ordered Hf₀.₇₅Zr₀.₂₅O₂ (Amm2, orthorhombic), neutral Zr-on-Hf antisite (Zr(Hf)) (site 2 of 2), 24-atom cell by PBE → calculated widest gap near the Fermi level 4.332 eV, calculated gap between filled and empty levels 4.332 eV